* GaAl (space group P-6m2, #187): vdW-DF3-opt1 density of states within about 0.2 eV of the Fermi energy 0.429 states/eV per atom